DFT results

Compound	Space group	System	Theory	Remark	Result
trigonal ordered Hg0.5Zn0.5S	P3m1	-	Stillinger-Weber (force field)	-	volume per atom 22.3 Å3/atom
rhombohedral La2PbZrO6	R-3	-	DFT (PBEsol)	-	E_f -2.98 eV atom⁻¹
AlNbAs2Br2	-	2D sheet, biaxially strained in plane by -0.8%	HSE06@PBE	-	calculated band gap 0.99 eV
NbSeS	-	sheet	DFT (PBE)	-	average DOS within approximately ±0.2 eV of the Fermi level 0.935 states/eV per atom; average in-plane Young's modulus of the sheet 84.37 N/m
B5P3AsSb	R3m	-	GFN1-xTB (tight binding)	-	Debye temperature from elastic wave velocities 728.7 K
Mo2RuCo	P3m1	-	LAK	-	average DOS within approximately ±0.2 eV of the Fermi level 0.778 states/eV per atom; Fermi velocity averaged over the Fermi surface 4.140 10⁵ m/s; electron spin polarization in an energy window around E_F -14.43 %; largest single-site spin moment (m_max) 1.804 Bohr magnetons
TiReS4	-	2D sheet, biaxially strained in plane by +0.75%	CHGNet 0.3.0 (machine-learned potential)	-	strain energy E_s 0.107 meV per atom; average in-plane stress (tensile positive) 0.153 N/m
rhombohedral AlBAsSb	R3m	-	r2SCAN meta-GGA	-	volume per atom 21.3 Å3/atom
Sn2CSi	P21/m	-	r2SCAN meta-GGA	-	average DOS within approximately ±0.2 eV of the Fermi level 0.065 states/eV per atom
trigonal TiSnTaS6	P3m1	-1% (0001) biaxial strain	r2SCAN+D3(BJ)	-	volume per atom 20.2 Å3/atom
orthorhombic BaCdSn2	Amm2	-	SevenNet-0 (machine-learned potential)	doubtful: it relaxed to a cell whose proportions differ from the given one's by over 8%	E_f -0.38 eV atom⁻¹
hexagonal Ag2Cr3TaO8	P63mc	-	PBE+U	-	calculated k-mesh bandgap (can be wider than the actual bandgap, values under 0.1 eV given as 0) 1.66 eV